Calculated properties

Compound, Space group, Functional, Computed bandgap [eV], lab value
ZrSe3, P21/m, HSEsol, 1.09, optical gap 1.25 eV (ZrSe3 type)